DFT results

We ran DFT-PBEsol on a sheet of Al₂TeSe (remark: doubtful) and found that its valence band maximum below the vacuum level is 5.2 eV.